DFT results

Q: What does DFT-r2SCAN give for tetragonal FeV2 (space group #139)?
A: The dNN(V–Fe) is 2.54 Å.

Q: What does r2SCAN+U give for triclinic Ag2BaBr8Np (space group #2)?
A: The dNN(Ag–Br) is 2.61 Å, the dNN(Np–Br) is 2.76 Å and the dNN(Ba–Br) is 3.20 Å.